DFT results

At the transition-state theory on optB88-vdW//r²SCAN+rVV10 (no better than guessing on published processes) level, the initial uptake of MoCl5 after the inhibitor pyrrole (100 Pa; a full layer wherever it stays) on bare Mo(110) versus amorphous Si3N4 with 4.3 NH2 and 4.3 NH per nm² (precursor at 10 Pa) (remark: r2SCAN+rVV10 missed its lab check on sticking probabilities; first steps on ideal surfaces, not a film's selectivity; one patch of a glass that a learned potential made; the slab has a lower form; this approach missed its lab check on selectivity; uptake on Mo(110) is rough; uptake on Si3N4 is rough) shows a log10(R_Mo(110)/R_Si3N4) for uptake at 250 °C of 0.0.